First-principles data

crystal  symmetry  system  method  remark  result
Ba4Sb6O19  I23  -  r2SCAN meta-GGA  -  one-dimensional r.m.s. amplitude of vibration of barium atoms at 0 K 0.037 Å; one-dimensional r.m.s. amplitude of vibration of antimony atoms at 0 K 0.029 Å; one-dimensional r.m.s. amplitude of vibration of oxygen atoms at 0 K 0.055 Å
Ba5Ge3F  I4/mcm, no. 140  Ba 3d photoelectron line, reference: barium, in space group 229  r2SCAN meta-GGA  -  binding energy relative to the Fermi level 779.88 eV; core-level binding energy shift -0.62 eV; initial-state CLS -0.96 eV; final-state contribution to the CLS 0.33 eV
SnZn2Hf  P4/mmm, no. 123  -  r2SCAN meta-GGA  -  superconducting Tc (mu* = 0.10) 0.17 K; superconducting Tc (mu* = 0.16) 0.00 K
Zn(N3)2  C2  holes  HSE06 with spin–orbit coupling  -  thermopower at 300 K for a doping level of 1e+18 cm⁻³ 587 μV/K; thermopower at 300 K for a doping level of 1e+19 cm⁻³ 390 μV/K; thermopower at 300 K for a doping level of 1e+20 cm⁻³ 204 μV/K; thermopower at 300 K for a doping level of 1e+21 cm⁻³ 82 μV/K
AgNO2  Imm2, no. 44  free holes  HSE06 with spin–orbit coupling  -  thermopower at 900 K for a doping level of 1e+18 cm⁻³ 802 μV/K; thermopower at 900 K for a doping level of 1e+19 cm⁻³ 604 μV/K; thermopower at 900 K for a doping level of 1e+20 cm⁻³ 406 μV/K; thermopower at 900 K for a doping level of 1e+21 cm⁻³ 218 μV/K
α-cristobalite BeF2  -  -  r2SCAN meta-GGA  without LO-TO splitting  highest optical phonon frequency at Γ 904 cm⁻¹
TiBO3  C2/c  -  r2SCAN+U  without LO-TO splitting  highest optical phonon frequency at Γ 1225 cm⁻¹
Li2VO6P  Pna2_1, no. 33  -  r2SCAN meta-GGA  -  largest linear electro-optic coefficient 2.84 pm/V; largest EO figure of merit n³r 17.3 pm/V; largest n³r divided by the dielectric constant along the field 2.08 pm/V
VTa2Mg2O8  C2/c, no. 15  -  r2SCAN+U  -  phonon contribution to the Helmholtz free energy (T = 50 K) 71 meV per atom; phonon contribution to the Helmholtz free energy (T = 100 K) 70 meV per atom; phonon contribution to the Helmholtz free energy (T = 200 K) 62 meV per atom; phonon contribution to the Helmholtz free energy (T = 298 K) 48 meV per atom; phonon contribution to the Helmholtz free energy (T = 600 K) -32 meV per atom; phonon contribution to the Helmholtz free energy (T = 1000 K) -193 meV per atom
full-Heusler AuBa2Sb  -  -  r2SCAN+rVV10  -  Ba phonon band center 74 cm⁻¹; Au phonon band center 35 cm⁻¹; Sb phonon band center 91 cm⁻¹
SnSr2Se3  Immm, no. 71  -  r2SCAN and r2SCAN+rVV10  has imaginary modes  ion-clamped dielectric constant 8.28; optical refractive index 2.88; linear birefringence 0.766; reflectivity below the band gap 0.234; clamped-ion polarisability 29.9 Å³ per formula unit; highest polar LO phonon frequency 199 cm⁻¹
MgZnS2  Cm  -  r2SCAN meta-GGA  -  low-frequency dielectric constant 7.4
BiSiSe3  R-3, no. 148  -  r2SCAN+rVV10  -  mean Bi on-site force constant 90 N/m; mean Si on-site force constant 248 N/m; mean Se on-site force constant 106 N/m
AlGaP2S8  P222, no. 16  -  r2SCAN and r2SCAN+rVV10  -  low-frequency dielectric constant 5.2
Al9Pt3Ca2  Cmcm, no. 63  -  r2SCAN meta-GGA  -  one-dimensional r.m.s. amplitude of vibration of calcium atoms at 298 K 0.078 Å; one-dimensional r.m.s. amplitude of vibration of platinum atoms at 298 K 0.063 Å; one-dimensional r.m.s. amplitude of vibration of aluminum atoms at 298 K 0.077 Å
In3AsP2  Cc  at 300 K  r2SCAN+rVV10  -  median free path of the heat carriers 790 nm; median phonon group velocity (heat-carrying modes) 2.4 km s⁻¹; median lifetime of the phonons responsible for heat conduction 320 ps